Computed values

At the r²SCAN+rVV10 level, Cs3Ni2I7 [I4/mmm] shows a magnetization M of 0.00 μB per atom.

At the PBEsol level, orthorhombic thallous nitrate [#62] shows a magnetization M of 0.00 μB per atom.

According to r²SCANh, orthorhombic beryllium silicon nitride [#26] has a magnetization M of 0.00 μB per atom.

According to r²SCAN+U, monoclinic NaCoMn2O6 [#8] has a magnetization M of 0.60 μB per atom.

At the r2SCAN level, rhombohedral RbLaS2 [#166] shows a magnetization M of 0.00 μB per atom.

At the r²SCAN+rVV10 level, Li2Mn(OH)6 [P-3] shows a magnetization M of 0.00 μB per atom.

According to r²SCAN+rVV10, tetragonal Ba4SrTl2Bi [#140] has a magnetization M of 0.12 μB per atom.

According to r2SCAN, hexagonal CaNi2Si [#194] has a magnetization M of 0.00 μB per atom.

At the PBE level, tetragonal UIr2Si2 [#129] shows a magnetization M of 0.00 μB per atom.

At the r²SCAN+rVV10 level, orthorhombic Ba2HgP2 [#36] shows a magnetization M of 0.00 μB per atom.

According to r²SCAN+rVV10, tetragonal Zr2NbCu [#129] has a magnetization M of 0.00 μB per atom.

According to r2SCAN, hexagonal SrSiTeO6 [#182] has a magnetization M of 0.00 μB per atom.